the gas-phase reaction Ni(EtCp)2 → Ni(cyclo[C(CH2)CHCHCHCH])(EtCp) + CH3 was studied in ωB97M(2)//PBE0-D3(BJ) (remark: not checked against measurements), where its reaction enthalpy at 298 K equals 268.7 kJ/mol.

gaseous SiMe2(NHMe) (name: dimethyl(methylamido)silicon) was studied in ωB97M-V//ωB97X-D3(BJ) (remark: not checked against measurements), where its vertical ionization energy equals 6.49 eV, its adiabatic ionization energy equals 5.39 eV, its vertical electron affinity equals 0.16 eV, its adiabatic electron affinity equals 0.83 eV and its anion vertical detachment energy equals 1.54 eV.

Within DFT-r2SCAN, an H atom (of a hydroxyl; nearest O at 0.972 and 2.16 Å; its O has Ga at 1.90 Å (which has 3 O), In at 2.09 Å (6 O)) at interstitial H (charge -1; as a hydroxyl; nearest metals Ga at 2.5 Å, In at 2.6 Å, In at 2.9 Å, Ga at 3.0 Å and In at 3.1 Å) in non-crystalline In-Ga oxide of metal composition In:Ga = 3:1 (remark: such values missed their lab check, which had only other elements; a learned potential made the glass; metals trap two of the electrons, and in HSE06 such forms are almost never as stable as charge +1) is found to have a quadrupole coupling C_Q of ²H of 0.277 MHz and a field-gradient asymmetry η of 0.06.

The reaction O-Hf(MeCp)2(OMe)* + H2O + H2O → O-Hf(MeCp)2(OH)* + MeOH + H2O (co-reactant's ligand exchange; following O-H* + Hf(MeCp)2Me(OMe) → O-Hf(MeCp)2(OMe)* + CH4; the grafted Hf is bonded to one O of the surface) on α-cristobalite SiO2(101) with single silanols (one OH per surface Si) at 4.9 per nm² (cell cross-section 1.63 nm² parallel to the surface) was studied in rev-vdW-DF2//r2SCAN+rVV10 (remark: not checked against measurements), where its co-adsorption energy of both molecules before reaction (negative if bound) equals -1.15 eV, its reaction energy (from the separated reactants to the separated products) equals 0.32 eV, its reaction energy (from the separated reactants to the separated products, at the best site found) equals -0.07 eV, its reaction energy (from the separated reactants to the adsorbed products, before desorption) equals -0.40 eV and its desorption energy of both gaseous products equals 0.72 eV.

Within transition-state theory on optB88-vdW//r2SCAN+rVV10, the reaction Hf(NMe2)4 → Hf(NMe2)3* + NMe2* (Hf(NMe2)4 = tetrakis(dimethylamido)hafnium) on amorphous HfO2 with no terminating surface groups (in-plane cell area 1.19 nm², pressure of the gas 10 Pa) (remark: r2SCAN+rVV10 missed its lab check on sticking probabilities; one patch of a glass that a learned potential made; other bonds change too) is found to have a log10 of the reverse rate constant in s⁻¹ (250 °C) of 2.7 and a log10 of the reaction probability per collision (250 °C) of 0.0.

Within r2SCAN+rVV10, polar orthorhombic (Pca21) HfO2 with Sr on 3.12% of the cation sites and compensating vacancies on 1.56% of the O sites (in-plane lattice fixed to the polar phase's (111) plane at -2% biaxial strain, most stable orientation of this phase, one Hf31SrO63 special quasirandom structure) (remark: not checked against measurements) is found to have a shortest edge of the pseudocubic cell of 4.986 Å, a middle edge of the pseudocubic cell of 5.031 Å and a longest edge of the pseudocubic cell of 5.198 Å.

HCHO adsorbed on the Co/Si-terminated CoSi(100) surface was studied in detailed balance with unit sticking on r2SCAN+rVV10//rev-vdW-DF2 (remark: the same calculation in rev-vdW-DF2 missed its lab check on binding energies; the slab's lower magnetic state isn't used), where its log10 of the desorption rate constant in s⁻¹ (200 °C) equals -0.4, its log10 of the desorption rate constant in s⁻¹ (300 °C) equals 2.6 and its log10 of the desorption rate constant in s⁻¹ (400 °C) equals 4.7.

Within r2SCAN ΔSCF on r2SCAN+rVV10 geometries, a surface Ni atom (bonded to 6 Al and 4 Ni, and to B of the adsorbate; 0.1 Å below the adsorbate-free surface's top heavy atom) beside intact adsorbed BCl3 on pristine NiAl (110) facet (adsorbate coverage of 1.08 per nm²) (remark: its lab check passed, but had no case like this) is found to have a core-level Ni 2p3/2 binding energy (from the Fermi level, calibrated to one measured line) of 853.25 eV, a core-level Ni 2p3/2 binding-energy shift (relative to the substrate's own line) of 0.38 eV, an initial-state part of the Ni 2p3/2 shift (relative to the substrate's own line) of 0.33 eV and a final-state (screening) part of the Ni 2p3/2 shift (relative to the substrate's own line) of 0.05 eV.

A surface Mo atom (bonded to O and 10 Mo, and to S of the adsorbate; 1.1 Å below the adsorbate-free surface's top heavy atom) beside reacted H2S (split into SH (on Mo) and H (on Mo)) on Mo(110), with half a layer of O in threefold hollows (2×1) (coverage 0.89 per nm²) was studied in r2SCAN+rVV10 (remark: other products may be lower), where its bond length Mo-O equals 2.09 Å, its shortest bond length Mo-Mo equals 2.67 Å, its longest bond length Mo-Mo equals 3.22 Å and its bond length Mo-S (to the adsorbate) equals 2.48 Å.

Within r2SCAN + T-matrix and Boltzmann transport, substitutional Er on the C site in 3C-SiC (charge state +3, off-site Er (interstitial–vacancy-like), free-carrier scattering neglected, defect concentration 1×10²⁰ cm⁻³) (remark: this method missed its lab check on dopants that give free carriers; the defect's scattering is probably a little low; may not be converged in the phonon mesh) is found to have a reduction of the lattice thermal conductivity at 300 K of 76 % and an added thermal resistivity at 300 K of 6.4 m K/kW.

Within ωB97M-V//ωB97X-D3(BJ), gaseous AlH2(NMe2) (name: (dimethylamido)dihydridoaluminium) is found to have a vertical ionization energy of 8.54 eV.

Within LAK on r2SCAN geometries, an O atom (bonded to 2 In and 2 Zn; 3.22 Å from the defect) at an O vacancy holding one H (charge -1; as H on metal; the missing O was bonded to 3 In and 1 Ga; nearest metals In at 1.6 Å, In at 1.8 Å, In at 2.2 Å, Zn at 3.5 Å and Ga at 3.6 Å) in InGaZnO4 with an amorphous structure (remark: such values missed their lab check; a learned potential made the glass; metals trap two of the electrons, and in HSE06 such forms are almost never as stable as charge +1) is found to have a quadrupole coupling C_Q of ¹⁷O of -2.25 MHz.